Crystal; System; Method; Remark; Result
Si(001)-(2×1)-Cl surface with the in-plane lattice strained −3.0% from its unstrained value; "reaction SiH4(g) + Cl* → H* + SiH3Cl(g) (exchange with a surface group; the two bonds swap partners) at a surface Si atom, slab model with a 2.22 nm² lateral cell"; RPBE//r2SCAN+rVV10; "not checked against measurements; includes a rearrangement after desorption"; max(Ej − Ei) over all states i and later states j of the reaction path, including the desorbed state 2.25 eV
clean Co(0001); "reaction Ru(tmm)(CO)3 → C7H5O3Ru* + H* (by C-H scission; Ru(tmm)(CO)3 = tricarbonyl(trimethylenemethane)ruthenium) at a full inhibitor layer of bis(dimethylamino)dimethylsilane (bound by SiMe2(NMe2)2 → SiC6H17N2* + ½ H2; 0.7 per nm²), cell footprint 1.47 nm², gas pressure set to 10 Pa"; transition-state theory on rev-vdW-DF2//r2SCAN+rVV10; "not checked against measurements; assumes that the H is carried off; with estimated vibrations"; "log10 of the net rate per site in s⁻¹ at 150 °C, ignoring competing reactions 4.2; log10 of the net rate per site in s⁻¹ at 250 °C, ignoring competing reactions 4.2; log10 of the net rate per site in s⁻¹ at 350 °C, ignoring competing reactions 4.1"